A top Al atom (originally bonded to 3 F and 3 O) carrying 1 OCH3 (the surface has 1 F fewer) on fluorinated α-Al2O3(0001), with 10.2 F per nm² (in a rebuilt form of the surface, 1.37 nm² cell) was studied in r2SCAN+rVV10 (remark: the surface has many rebuilt forms, and lower ones may exist), where its Δz(Al), outward positive equals 0.03 Å.